DFT results

gallium(III) nitride (GaN), missing nitrogen atom, charge 0, spin 1/2, about Cs symmetry, nucleus: Ga with 3 N at 1.94 to 2.00 Å, 2.96 Å from the atom with the most spin by PBEsol on HSE06 geometries -> quadrupole coupling eQVzz/h of ⁶⁹Ga 25.3 MHz, net spin on the atom (in its Voronoi cell) 0.120 electrons